tetragonal NH4AgCl3 (P-4m2, tetragonal) by DFT-r2SCAN => DOS at EF 0.13 per eV per atom
tetragonal Ta2MnPt9 (P4/mmm, tetragonal) by DFT-r2SCAN => DOS at EF 0.085 per eV per atom
Y8RhCu2 (C2/m) by DFT-r2SCAN => DOS at EF 0.69 per eV per atom
monoclinic Sr2PtBi2 (C2/m, monoclinic) by r2SCAN+rVV10 => DOS at EF 0.37 per eV per atom
monoclinic Mg16PtZn12 (Cm, monoclinic) by DFT-r2SCAN => DOS at EF 0.28 per eV per atom
tetragonal TaNiIrPt (I-4m2, tetragonal) by DFT-r2SCAN => DOS at EF 0.64 per eV per atom
orthorhombic Pd3RhO6 (Cmmm, orthorhombic) by DFT-r2SCAN => DOS at EF 0.29 per eV per atom
tetragonal SrPt4Si4 (I4/m, tetragonal) by DFT-r2SCAN => DOS at EF 0.19 per eV per atom